Computed values

* TaNiB3 [Cmcm]: r2SCAN meta-GGA interband ε2 (3 eV) 16, interband ε2 (5 eV) 9.9
* wurtzite BiIn: r2SCAN+rVV10 interband ε2 (0.5 eV) 5.3, interband ε2 (0.75 eV) 5.2, interband ε2 (1 eV) 7.8, interband ε2 (1.25 eV) 9.9, interband ε2 (1.5 eV) 9.8, interband ε2 (2 eV) 20
* Pt8Pd2Sb [C2/m]: r2SCAN meta-GGA interband ε2 (3 eV) 13, interband ε2 (5 eV) 5.5
* Au2LaSrGe2 [Imm2]: r2SCAN meta-GGA interband ε2 (3 eV) 7.6, interband ε2 (5 eV) 8.9
* Ti6AlGe [P-6m2]: r2SCAN meta-GGA interband ε2 (0.5 eV) 81, interband ε2 (0.75 eV) 58, interband ε2 (1 eV) 42, interband ε2 (1.25 eV) 31, interband ε2 (1.5 eV) 24, interband ε2 (2 eV) 26
* Rh4LaB [P6/mmm]: r2SCAN meta-GGA interband ε2 (0.5 eV) 66, interband ε2 (0.75 eV) 49, interband ε2 (1 eV) 38, interband ε2 (1.25 eV) 34, interband ε2 (1.5 eV) 31, interband ε2 (2 eV) 27
* ZrYB4 [Immm]: r2SCAN meta-GGA interband ε2 (3 eV) 13, interband ε2 (5 eV) 8.6
* Sn3Y5P [P63/mcm]: r2SCAN meta-GGA interband ε2 (0.5 eV) 25, interband ε2 (0.75 eV) 31, interband ε2 (1 eV) 30, interband ε2 (1.25 eV) 21, interband ε2 (1.5 eV) 14, interband ε2 (2 eV) 20
* Sn3Pt2PdLa2Ca [Amm2]: r2SCAN meta-GGA interband ε2 (0.5 eV) 25, interband ε2 (0.75 eV) 29, interband ε2 (1 eV) 25, interband ε2 (1.25 eV) 26, interband ε2 (1.5 eV) 31, interband ε2 (2 eV) 18
* Pd2ZrSc [Cmcm]: r2SCAN meta-GGA interband ε2 (3 eV) 8.9, interband ε2 (5 eV) 13
* Ca3Ir2Ga4 [C2/m]: r2SCAN meta-GGA interband ε2 (3 eV) 7.9, interband ε2 (5 eV) 6.0
* Zn3LaSr2 [Cmmm]: r2SCAN meta-GGA interband ε2 (0.5 eV) 74, interband ε2 (0.75 eV) 50, interband ε2 (1 eV) 30, interband ε2 (1.25 eV) 20, interband ε2 (1.5 eV) 18, interband ε2 (2 eV) 15
* Cu5Al2Si [Pbam]: r2SCAN meta-GGA interband ε2 (3 eV) 11, interband ε2 (5 eV) 7.8
* Pt2LaGe2 [P4/nmm]: r2SCAN meta-GGA interband ε2 (0.5 eV) 58, interband ε2 (0.75 eV) 45, interband ε2 (1 eV) 28, interband ε2 (1.25 eV) 24, interband ε2 (1.5 eV) 18, interband ε2 (2 eV) 12
* Sr6PdZn5 [Cmmm]: r2SCAN meta-GGA interband ε2 (0.5 eV) 57, interband ε2 (0.75 eV) 28, interband ε2 (1 eV) 19, interband ε2 (1.25 eV) 12, interband ε2 (1.5 eV) 7.4, interband ε2 (2 eV) 7.5
* C16H4AgCl4N8 [I41/a]: r2SCAN+rVV10 interband ε2 (3 eV) 0.45, interband ε2 (5 eV) 1.7